U2OsC2 (#139) by r2SCAN => volumetric mass density 15.25 g cm⁻³, ΔE vs. competing phases -58 meV per atom, cohesive energy 7.14 eV atom⁻¹, total DOS at the Fermi energy 0.40 per eV per atom
K3Mn2Sc2F13 (I4/mmm) by r2SCAN+U => magnetic moment 0.00 Bohr magnetons per atom
CsIr4B4 (#86) by r2SCAN => volumetric mass density 12.82 g cm⁻³, cohesive energy 6.06 eV atom⁻¹, total DOS at the Fermi energy 0.31 per eV per atom
NbTc2Ge (#225) by r2SCAN => volume per atom 14.9 Å³/atom
LiAgMnTe2 (Fdd2) by r2SCAN => maximum altermagnetic spin splitting 0.28 eV, average altermagnetic spin splitting 0.049 eV, energy of the lowest non-altermagnetic order relative to the lowest altermagnetic order 15.9 meV per magnetic atom
MgS2O7 (P21), gap: G0W0, wavelength: 589, thickness: 500 by G0W0@r2SCAN => one-shot GW gap E_g to which the spectrum is adjusted 10.10 eV
PbSiO3 (P212121) by HSE06 => theoretical minimum direct band gap 4.82 eV
Ag3Pd2Mo2Cl13 (#2) by r2SCAN+U+rVV10 => maximum local moment m_max 2.12 Bohr magnetons, magnetic polarization J 0.00 T, energy gain of the FM state over the most stable alternative spin configuration -73 meV per magnetic atom
CoFeAlO4 (#74) by PBE => volume per atom 10.2 Å³/atom
MnBO4 (#82) by PBE => formation energy per atom -1.72 eV atom⁻¹
cubic sodium tantalum oxide by r2SCAN => volumetric mass density 6.82 g cm⁻³, ΔE vs. competing phases 24 meV per atom, cohesive energy 6.39 eV atom⁻¹; vs experiment: NaTaO3 (Pnma): density = 7.127 g/cm³ (single crystal)
vanadia (#43) by r2SCAN => formation energy per atom -2.42 eV atom⁻¹; vs experiment: V2O5 (orthorhombic, Pmmn): formation enthalpy = -1551 kJ/mol (298 K)
Ba2InPaO6 (#225) by r2SCAN => volumetric mass density 7.39 g cm⁻³, ΔE vs. competing phases -54 meV per atom, cohesive energy 6.13 eV atom⁻¹
TlTaSe3 (#36) by HSEsol => theoretical band gap 0.00 eV
Ni6CoO7 (#160) by r2SCAN+U => formation energy per atom -1.18 eV atom⁻¹
NiAlF6 (#148) by r2SCAN+U => theoretical minimum direct band gap 1.67 eV
CsMnTe2 (I-4m2) by a test of r2SCAN+rVV10's magnetic order (no splitting calculated) => HSE06-calculated average altermagnetic (AM) splitting of opposite-spin bands 0.000 eV
HfAuIn (#194) by r2SCAN => formation energy per atom -0.37 eV atom⁻¹
ScVAl4 (#216), spin-unpolarized by r2SCAN => volumetric mass density 3.48 g cm⁻³, cohesive energy 4.13 eV atom⁻¹, total DOS at the Fermi energy 0.08 per eV per atom
K2Zr(BO3)2 (R-3m) by r2SCAN+rVV10 => formation energy per atom -2.89 eV atom⁻¹
copper(I) tetracyanoborate (#215) by r2SCAN+rVV10 => volumetric mass density 1.91 g cm⁻³, ΔE vs. competing phases 516 meV per atom, cohesive energy 5.82 eV atom⁻¹; vs experiment: density = 1.849 g/cm³ (from X-ray cell)
BeAl2S4 (#111) by r2SCAN => volumetric mass density 2.39 g cm⁻³, ΔE vs. competing phases 17 meV per atom, cohesive energy 4.49 eV atom⁻¹
Li2PdGe2 (#141) by derived from the RPA on formation and cohesion (on PBEsol's orbitals) => ΔE_f per Li atom (RPA) -1.03 eV
Ag2BeSiS4 (I-4) by r2SCAN => formation energy per atom -0.66 eV atom⁻¹